1. VSi2 (P6222), free-standing 0.63 nm thick (0001) film, 3 atomic layers, 300 K, current along [11-20]: PBEsol on rescaled r2SCAN geometries (remark: not checked against measurements) width-normalised Sharvin conductance GSh/W 3.10 G₀/nm, ballistic electrical conductance divided by cross-section area 0.381 ×10¹⁵ S/m², per-area ballistic conductance ratio (G/A)/(G/A)_bulk 0.885, σ/σ_bulk in the constant relaxation time approximation with τ = τ_bulk 1.16, majority-spin fraction of the ballistic conductance 43 %
2. cubic NiAl (nickel monoaluminide) (Pm-3m, No. 221), freestanding 3.06-nm-thick (111)-oriented thin film, thickness 37 atomic layers, two Al-terminated surfaces, T = 300 K, I ∥ [1-21]: r2SCAN (remark: not checked against measurements) ballistic conductance per unit width at E − EF = -0.2 eV 28.2 G₀/nm, ballistic conductance per unit width at E − EF = -0.1 eV 26.5 G₀/nm, ballistic conductance per unit width at E − EF = +0.1 eV 28.0 G₀/nm, ballistic conductance per unit width at E − EF = +0.2 eV 26.8 G₀/nm
3. cubic RhAl (rhodium aluminide) (Pm-3m, No. 221), freestanding 1.05-nm-thick (110)-oriented thin film, 5 layers of atoms, upper face decorated with ordered nitrogen adatoms (8 nm⁻²), J ∥ [001], T = 300 K: RPBE on rescaled r2SCAN geometries (remark: not checked against measurements; functionals differ widely on its moments) ballistic conductance per unit width at E − EF = -0.2 eV 8.93 G₀/nm, ballistic conductance per unit width at E − EF = -0.1 eV 8.79 G₀/nm, ballistic conductance per unit width at E − EF = +0.1 eV 7.13 G₀/nm, ballistic conductance per unit width at E − EF = +0.2 eV 6.44 G₀/nm
4. Ir (Fm-3m), free-standing 1.09 nm thick (110) film, 8 atomic layers, 300 K, current along [1-10]: r2SCAN (remark: not checked against measurements; a lower magnetic state may have been missed; magnetic here, unlike the bulk, perhaps spuriously; functionals differ widely on its moments) ballistic conductance per unit width at E − EF = -0.2 eV 20.7 G₀/nm, ballistic conductance per unit width at E − EF = -0.1 eV 21.1 G₀/nm, ballistic conductance per unit width at E − EF = +0.1 eV 23.2 G₀/nm, ballistic conductance per unit width at E − EF = +0.2 eV 23.9 G₀/nm
5. cubic Al (aluminum) (Fm-3m, No. 225), freestanding 1.15-nm-thick (111)-oriented thin film, 5 layers of atoms, upper face decorated with ordered nitrogen adatoms (7.3 nm⁻²), J ∥ [1-21], T = 300 K: PBEsol on rescaled r2SCAN geometries (remark: not checked against measurements) ballistic conductance per unit width at E − EF = -0.2 eV 11.1 G₀/nm, ballistic conductance per unit width at E − EF = -0.1 eV 12.2 G₀/nm, ballistic conductance per unit width at E − EF = +0.1 eV 12.6 G₀/nm, ballistic conductance per unit width at E − EF = +0.2 eV 11.9 G₀/nm
6. cubic Rh (rhodium metal) (Fm-3m, No. 225), freestanding 1.75-nm-thick (110)-oriented thin film, at 300 K, for charge transport in the [001] direction in a slab of 13 atomic planes: RPBE on rescaled r2SCAN geometries (remark: not checked against measurements; functionals differ widely on its moments) width-normalised Sharvin conductance GSh/W 32.2 G₀/nm, ballistic electrical conductance divided by cross-section area 1.41 ×10¹⁵ S/m², per-area ballistic conductance ratio (G/A)/(G/A)_bulk 0.606, σ/σ_bulk in the constant relaxation time approximation with τ = τ_bulk 0.394
7. orthorhombic TiSi2 (titanium disilicide) (Fddd, No. 70), freestanding 0.62-nm-thick (010)-oriented thin film, a < b < c, 9 atomic layers thick, both surfaces Si-terminated and cut 0.72 Å above the next Ti layer, ordered Cl adlayer of 4.9 atoms/nm² on the top surface, transport along [100] at 300 K: RPBE on rescaled r2SCAN geometries (remark: not checked against measurements) ballistic conductance per unit width at E − EF = -0.2 eV 2.64 G₀/nm, ballistic conductance per unit width at E − EF = -0.1 eV 2.73 G₀/nm, ballistic conductance per unit width at E − EF = +0.1 eV 2.97 G₀/nm, ballistic conductance per unit width at E − EF = +0.2 eV 3.71 G₀/nm
8. cubic RuAl (ruthenium aluminide) (Pm-3m, No. 221), freestanding 1.12-nm-thick (111)-oriented thin film, 13 atomic planes, Al termination on each side, ordered N adsorption on the top surface at 6.5 atoms nm⁻², [10-1] transport at 300 K: r2SCAN (remark: not checked against measurements; the adsorbed layer is unstable against desorbing as molecules) width-normalised Sharvin conductance GSh/W 9.13 G₀/nm, ballistic electrical conductance divided by cross-section area 0.632 ×10¹⁵ S/m², per-area ballistic conductance ratio (G/A)/(G/A)_bulk 0.464, σ/σ_bulk in the constant relaxation time approximation with τ = τ_bulk 0.203, ballistic conductance relative to the clean film along the same crystal direction 0.848
9. cubic IrAl (Pm-3m, No. 221), freestanding 1.48-nm-thick (110)-oriented thin film, at 300 K, for charge transport in the [001] direction in a slab of 7 atomic planes: RPBE on rescaled r2SCAN geometries (remark: not checked against measurements) width-normalised Sharvin conductance GSh/W 11.3 G₀/nm, ballistic electrical conductance divided by cross-section area 0.583 ×10¹⁵ S/m², per-area ballistic conductance ratio (G/A)/(G/A)_bulk 1.69, σ/σ_bulk in the constant relaxation time approximation with τ = τ_bulk 1.46
10. Pt (Fm-3m), free-standing 2.94 nm thick (111) film, 13 atomic layers, 300 K, current along [1-21]: PBEsol + non-self-consistent spin-orbit coupling (remark: not checked against measurements) width-normalised Sharvin conductance GSh/W 56.5 G₀/nm, ballistic electrical conductance divided by cross-section area 1.49 ×10¹⁵ S/m², per-area ballistic conductance ratio (G/A)/(G/A)_bulk 0.840, σ/σ_bulk in the constant relaxation time approximation with τ = τ_bulk 0.739
11. cubic ZrN (zirconium nitride) (Fm-3m, No. 225), freestanding 1.83-nm-thick (100)-oriented thin film, at 300 K, for charge transport in the [001] direction in a slab of 8 atomic planes: RPBE on rescaled r2SCAN geometries (remark: not checked against measurements) width-normalised Sharvin conductance GSh/W 22.2 G₀/nm, ballistic electrical conductance divided by cross-section area 0.932 ×10¹⁵ S/m², per-area ballistic conductance ratio (G/A)/(G/A)_bulk 0.905, σ/σ_bulk in the constant relaxation time approximation with τ = τ_bulk 0.827
12. cubic Nb (niobium) (Im-3m, No. 229), freestanding 2.35-nm-thick (110)-oriented thin film, at 300 K, for charge transport in the [1-1-1] direction in a slab of 10 atomic planes: RPBE on rescaled r2SCAN geometries (remark: not checked against measurements) ballistic conductance per unit width at E − EF = -0.2 eV 47.1 G₀/nm, ballistic conductance per unit width at E − EF = -0.1 eV 45.7 G₀/nm, ballistic conductance per unit width at E − EF = +0.1 eV 41.4 G₀/nm, ballistic conductance per unit width at E − EF = +0.2 eV 38.1 G₀/nm
13. hexagonal Co (cobalt) (P6_3/mmc, No. 194), freestanding 0.99-nm-thick (0001)-oriented thin film, at 300 K, for charge transport in the [11-20] direction in a slab of 5 atomic planes: PBEsol (remark: not checked against measurements; a lower magnetic state may have been missed) width-normalised Sharvin conductance GSh/W 16.4 G₀/nm, ballistic electrical conductance divided by cross-section area 1.28 ×10¹⁵ S/m², per-area ballistic conductance ratio (G/A)/(G/A)_bulk 1.15, σ/σ_bulk in the constant relaxation time approximation with τ = τ_bulk 1.19, majority-spin fraction of the ballistic conductance 41 %
14. TaP (I41md), free-standing 1.09 nm thick (112) film, 10 atomic layers, unlike faces with the top one Ta-terminated, 300 K, current along [11-1]: PBEsol on rescaled r2SCAN geometries (remark: not checked against measurements; functionals differ widely on its moments) ballistic conductance per unit width at E − EF = -0.2 eV 3.66 G₀/nm, ballistic conductance per unit width at E − EF = -0.1 eV 3.38 G₀/nm, ballistic conductance per unit width at E − EF = +0.1 eV 2.84 G₀/nm, ballistic conductance per unit width at E − EF = +0.2 eV 3.45 G₀/nm
15. Ag (Fm-3m), free-standing 4.03 nm thick (111) film, 17 atomic layers, 300 K, current along [1-21]: RPBE on rescaled r2SCAN geometries (remark: not checked against measurements) width-normalised Sharvin conductance GSh/W 42.7 G₀/nm, ballistic electrical conductance divided by cross-section area 0.801 ×10¹⁵ S/m², per-area ballistic conductance ratio (G/A)/(G/A)_bulk 0.966, σ/σ_bulk in the constant relaxation time approximation with τ = τ_bulk 0.950
16. hexagonal Ru (ruthenium) (P6_3/mmc, No. 194), freestanding 0.7-nm-thick (10-10)-oriented thin film, 6 atomic layers thick, both surfaces Ru-terminated and cut 0.78 Å above the subsurface layer, ordered O overlayer of 8.7 atoms nm⁻² on top, T = 300 K, current in the [0001] direction: r2SCAN (remark: not checked against measurements; magnetic here, unlike the bulk, perhaps spuriously; functionals differ widely on its moments) width-normalised Sharvin conductance GSh/W 6.01 G₀/nm, ballistic electrical conductance divided by cross-section area 0.662 ×10¹⁵ S/m², per-area ballistic conductance ratio (G/A)/(G/A)_bulk 0.394, σ/σ_bulk in the constant relaxation time approximation with τ = τ_bulk 0.137, majority-spin fraction of the ballistic conductance 59 %, ballistic conductance relative to the clean film along the same crystal direction 0.584